When the (01$\bar{1}$2) SrCa$_{3}$Mg$_{8}$ surface (space group R3m) (terminated by 2 Ca, with 2 Mg beneath) is calculated with DFT-r2SCAN, the work function is 3.09 eV.